Calculated properties

crystal; space group; case; method; result
Nb5SbSe3; Cm; -; r²SCAN+rVV10; "shear modulus 64 GPa; Young's modulus 163 GPa"
TaPt5Be; P4/mmm; (113) surface; r2SCAN; workfunction 5.20 eV
LiTlO2; P-3m1; -; r²SCAN+rVV10; theoretical minimum direct band gap 0.87 eV
V3C; Cmcm; -; r2SCAN; total magnetic moment per atom 0.00 μB per atom